{"formula": "SrMn2O6", "sg": "P-31m, No. 162", "xc": "r²SCAN+U", "enthalpy of formation [eV atom⁻¹]": -1.9}